Calculated properties

formula & symmetry & method & energy of formation [eV per atom] \\
\hline
CdZnP2S6 & C2 & r²SCAN+rVV10 & -0.53 \\